formula	space group	system	method	result
TaTi3C4	Cmmm	Hf substituting for Ti (site 1 of 2), 1 in 12	SevenNet-0 (machine-learned potential)	substitution energy E_sub 0.17 eV
Rh3Sn4	R-3m, #166	-	HSE06	density of states N(E) averaged over approximately EF ± 0.2 eV 0.343 states/eV per atom